[DFT (HSE06)] CrSnF4 (I4/mcm), start: HSE06: HSE06 starting-point band gap for G0W0 = 2.92 eV
[DFT-r2SCAN] Sc3Ta5V16 (P-43m): atomic volume = 15.7 Å³/atom
[PBE force theorem, mean field] Co2Rh4GaAl (R-3m), transition: Curie: Curie point from molecular-field theory with force-theorem exchange constants = 735 K
[DFT-r2SCAN] Mn2PN4 (Fd-3m): ΔEf = -0.52 eV per atom
[DFT-r2SCAN] KLiS2O7 (C2): atomic volume = 13.1 Å³/atom
[DFT-r2SCAN] Li2CaBeN2 (P-42_1m): magnetization M = 0.00 μ_B/atom
[r2SCAN+D4] MoSI (F-43m): ΔEf = -0.74 eV per atom
[DFT-r2SCAN] BaBeGe (P6_3/mmc): magnetization M = 0.00 μ_B/atom
[DFT-r2SCAN] LaAgSb2 (P4/nmm): ΔEf = -0.85 eV per atom
[DFT-r2SCAN] SrIn3 (P63/mmc): atomic volume = 28.9 Å³/atom
[r2SCAN+rVV10] TmAgP2Se6 (P-31c): density = 5.38 g cm⁻³, energy relative to competing phases = -30 meV per atom
[DFT-r2SCAN] YNi2As3 (I4/mmm): computed bandgap = 0.00 eV
[r2SCAN+U] AlV2O4 (I4_1/amd): transport spin polarization for the optimal current direction = 89 %, maximal altermagnetic spin-splitting energy = 0.98 eV, average altermagnetic spin splitting = 0.094 eV
[DFT-r2SCAN] Ni2CoGe (I4/mmm): magnetization M = 0.65 μ_B/atom
[DFT-r2SCAN] Ti3PtO (I4/mcm): atomic volume = 13.6 Å³/atom
[DFT-r2SCAN] KCu3O4 (P4/mmm): magnetization M = 0.00 μ_B/atom
[DFT-r2SCAN] Li2Ga2O(BO3)2 (Ama2): atomic volume = 11.9 Å³/atom
[DFT-PBE] Cr3VO6 (R3): atomic volume = 9.8 Å³/atom
[DFT-r2SCAN] K3CuC4 (P6_3/mmc): magnetization M = 0.00 μ_B/atom
[r2SCANh] ilmenite-type zinc metastannate (R-3): magnetization M = 0.00 μ_B/atom
[r2SCAN+U] LiNiFeV2O8 (P-1), element: Li: mean binding energy of lithium in the compound = 4.67 eV per atom, average potential vs. Li metal for complete Li removal = 4.67 V, relative volume increase over the lattice with all lithium extracted = 13.9 %, energy above competing phases after complete Li removal = 73 meV per atom, mean Li extraction potential from full to zero Li content = 4.67 V
[DFT-PBE] pyrite-type zinc diselenide: ΔEf = -0.33 eV per atom
[DFT-r2SCAN] Cs2H17 (Pmm2): atomic volume = 20.3 Å³/atom
[DFT-HSE06] Li7O2N (R3m): computed Eg^dir = 4.18 eV, density = 1.89 g cm⁻³, energy relative to competing phases = 129 meV per atom